Simulation summary

Ba4N4O8Zr5 (I4/mmm)
functional: r2SCAN+rVV10
volume: 15.3 Å³/atom

CI2La2 (P2/m)
functional: r2SCAN+rVV10
volume: 33.8 Å³/atom

Li2MnVO4 (Pc)
functional: r2SCAN+U
density: 3.37 g/cm³
energy above competing phases: 69 meV/atom

BaCsO4Ru (P4/nmm)
functional: r2SCAN meta-GGA
energy of formation: -1.86 eV/atom

Rb2VO2(AsO4) (P-1)
functional: r2SCAN meta-GGA
energy of formation: -2.10 eV/atom

CsI3Pb (R-3)
functional: HSE06 hybrid DFT
calculated band gap: 3.75 eV

LaSbTe (P4/nmm)
functional: DFT (PBE)
calculated band gap: 0.00 eV

AlB2-type B2Hf
functional: r2SCAN meta-GGA
energy of formation: -1.07 eV/atom
measured: formation enthalpy = -80 kcal/mol (298 K)